Simulation summary

hexagonal AlCuLi$_{6}$ in P-6m2, No. 187 | PBEsol+D3(BJ) | DOS within ~0.4 eV of E$_{F}$: 0.355 states/eV per atom
rutile RuO$_{2}$, $\mathrm{V_{Ru}}^{0}$, 24 atoms per supercell | DFT-PBE | DOS within ~0.4 eV of E$_{F}$: 0.563 states/eV per atom
orthorhombic Nb$_{3}$TaP$_{4}$ in Pmm2, No. 25, $\mathrm{Hf_{Nb}}$ (site 3 of 3), in-plane biaxial strain of -1.2%, (010)-oriented ({100} in the tetragonal setting), 1 of 12 sites doped | DFT-PBEsol (remark: doubtful: the average over energy may be far from the value at the Fermi level itself, and can even change the other way) | DOS within ~0.4 eV of E$_{F}$: 0.334 states/eV per atom
rhombohedral Al$_{6}$Ga in R-3m, No. 166, $\mathrm{Ge_{Al}}$ (site 2 of 3), 1-in-24 replacement | DFT-PBEsol (remark: doubtful) | DOS within ~0.4 eV of E$_{F}$: 0.368 states/eV per atom
cubic YB$_{6}$ in Pm-3m, No. 221, $\mathrm{B_{i}}^{0}$, 28 atoms per supercell | SCAN | DOS within ~0.4 eV of E$_{F}$: 0.092 states/eV per atom
trigonal W$_{5}$TaN$_{6}$ in P3m1, No. 156, $\mathrm{O_{N}}$ (site 1 of 6), 5.56% O doping | DFT-r2SCAN | DOS within ~0.4 eV of E$_{F}$: 0.629 states/eV per atom
Pt in Fm-3m, Cu substituting for Pt, 1 in 27 | DFT-PBE | DOS within ~0.4 eV of E$_{F}$: 1.465 states/eV per atom
rhombohedral FeNi in R-3m, No. 166 | DFT-PBE | DOS within ~0.4 eV of E$_{F}$: 1.067 states/eV per atom | spin polarization near the Fermi level: -50.69 % | max. atomic spin moment m$_{s}$: 2.520 μ_B [lab value: Fe0.5Ni0.5 (alloy, Fm-3m): ordered moment 2.6 μB (for Fe, neutron diffraction and magnetometry)]